Computed values

zinc-blende InP (space group F-43m), N on P's site next to a vacancy of P, charge -1 | r²SCAN (remark: such values missed their lab check, which had only other elements; one k-point can split like atoms by about 0.3 eV) | In 3d initial-state CLS (binding-energy scale, perfect-crystal reference) of one atom at a distance of 1.0 Å from the defect centre 0.03 eV | In 3d initial-state CLS (binding-energy scale, perfect-crystal reference) of one atom at a distance of 2.7 Å from the defect centre 0.13 eV | In 3d initial-state CLS (binding-energy scale, perfect-crystal reference) of one atom at a distance of 3.0 Å from the defect centre 0.00 eV | In 3d initial-state CLS (binding-energy scale, perfect-crystal reference) of one atom at a distance of 3.1 Å from the defect centre -0.11 eV | In 3d initial-state CLS (binding-energy scale, perfect-crystal reference) of one atom at a distance of 3.2 Å from the defect centre 0.05 eV | initial-state P 2p core-level binding-energy shift relative to the perfect crystal (single atom 3.3 Å from the defect center, lower value of the 2 inequivalent sites at that distance) -0.15 eV